Simulation summary

Calculations on an O vacancy (charge 0; 2.7 Å into the amorphous SiO2 from the interface; nearest its centre are Si at 1.2 Å, Si at 1.5 Å and O at 2.1 Å) in a stack of SiO2 on Si(001) (model 3) with PBEsol on HSE06 geometries (remark: atoms' shifts narrowly missed their lab check; one small model of the interface) yield an initial-state contribution to the defect-induced O 1s binding-energy shift ΔEB of an individual atom 3.8 Å from the defect center (algebraically higher of 2 distinct shifts at that distance) of 0.04 eV and a change in Si 2p binding energy on introducing the defect (initial-state model, 3-atom average at 3.9 Å from the defect centre) of 0.01 eV.